Computed values

Compound, Symmetry, System, Method, Remark, Substitutional energy [eV]
monoclinic Pb2SnSe3, "P2/m, monoclinic", "I(Se) (site 3 of 4), 1 out of 12", HSE06, doubtful, 0.8
tetragonal Zr5NbCN5, "P4/mmm, tetragonal", "Ta(Nb), 1 out of 4", PBEsol, -, 0.2
antiperovskite Co3SnC, Pm-3m, "B substituting for C, 1 in 7", PBEsol, -, -0.6
WCr4Ga, F-43m, "Sb substituting for Cr, 1 in 16", PBEsol, -, 1.9
gamma-YDS, "P21/c, monoclinic", "In(Si), 1 out of 8", SevenNet-l3i5 (machine-learned potential), -, 6.5
tetragonal CaPd2GeSi, "I4mm, tetragonal", "Ga(Si), 1 out of 5", PET-OMAD-S (machine-learned potential), -, 0.3
LiVN2, I-42d, "Zn substituting for Li, 1 in 8", WC, doubtful: it includes the strain energy of another functional's geometry, 1.1
Zr3Pt5, P4/mmm, "Na substituting for Zr (14-fold site), 1 in 12", optPBE-vdW, doubtful: it includes the strain energy of another functional's geometry, 2.6
Ti3SiO, Cmcm, "Ge substituting for Si, 1 in 6", PBEsol, -, 0.3
trigonal Hf2NbC3, "P-3m1, trigonal", "Zr(Nb), 1 out of 4", r2SCAN, -, -0.7
tetragonal HfRh2Ga, "I4/mmm, tetragonal", "Pt(Rh), 1 out of 16", LDA, doubtful: it includes the strain energy of another functional's geometry, 0.0
hexagonal gallium monotelluride, -, "Pd(Ga), 1 out of 16", r2SCAN+D3(BJ), doubtful: it includes the strain energy of another functional's geometry, 1.3
WCo, P63/mmc, "Ni substituting for Co, 1 in 18", HSE06, -, -0.4
Ga2Al3N2P3, P1, "Ge substituting for Al (site 2 of 3), 1 in 9", r2SCAN+D3(BJ), doubtful: it includes the strain energy of another functional's geometry, 2.3
monoclinic BeZn5S3Se3, "Cm, monoclinic", "Br(S) (site 2 of 3), 1 out of 9", r2SCAN, -, 2.3
tetragonal Ba2CdWO6, "I4/m, tetragonal", "Sr(Ba), 1 out of 6", r2SCAN, -, 0.3
monoclinic Ti3Pt4Si4, "C2/m, monoclinic", "As(Si) (next to 6 Pt and 3 Ti), 1 out of 12", PBEsol, -, 1.5
Ba2MgZn3Si4, P-4m2, "In substituting for Zn (4-fold site), 1 in 12", PET-OMat-S (machine-learned potential), -, 0.0
Pb6S5Se, P-3m1, "I substituting for S (site 2 of 3), 1 in 15", SevenNet-0 (machine-learned potential), -, 0.0
corundum-type indium sulphide, -, "Cr(In), 1 out of 12", PET-OMat-S (machine-learned potential), -, -0.1
bcc elemental chromium, -, "Y(Cr), 1 out of 32", LDA, -, 3.5
TaNbMo6, P4/mmm, "Cr substituting for Nb, 1 in 4", r2SCAN, -, 1.0
tetragonal Hf5Te4, "I4/m, tetragonal", "P(Te), 1 out of 12", PBEsol, -, -0.5
Cd4ZnS4Te, R3m, "Au substituting for Cd (site 4 of 4), 1 in 16", HSE06, -, 2.6
B2 TiRu, -, "In(Ti), 1 out of 16", HSE06, doubtful: it includes the strain energy of another functional's geometry, 1.3
AcFBrI, -, "S(F) in a sheet, 1 out of 9", r2SCAN, -, 5.8
monoclinic Pd3Au2AgSn6, "C2/m, monoclinic", "Cd(Sn) (next to 2 Ag, 1 Au and 3 Pd), 1 out of 18", MS-B86bl, doubtful: it includes the strain energy of another functional's geometry, 0.4
rhombohedral barium bismuth oxide, -, "Zr(Ba), 1 out of 8", rev-vdW-DF2, doubtful: it includes the strain energy of another functional's geometry, -1.9
thortveitite-type In2Ge2O7, C2/m, "B substituting for Ge, 1 in 6", r2SCAN+D3(BJ)-ATM, -, 0.9
HfPd6Al, P4/mmm, "Sc substituting for Hf, 1 in 4", PET-MAD-S 1.6 (machine-learned potential), -, 0.0
tetragonal InSn2Sb3, "I4/mmm, tetragonal", "Te(Sb) (next to 1 In and 5 Sn), 1 out of 15", PBEsol, -, -0.5
ferroelectric lithium metaniobate, "R3c, rhombohedral", "Y(Nb), 1 out of 8", PET-OMat-S (machine-learned potential), -, 2.7